Computed values

DFT-r2SCAN run on LaAu4Cd2 in #139 finished: states at Fermi level with spin-orbit coupling = 0.42 per eV per atom
DFT-r2SCAN run on Rh2InSn in I4/mmm finished: formation energy = -0.42 eV/atom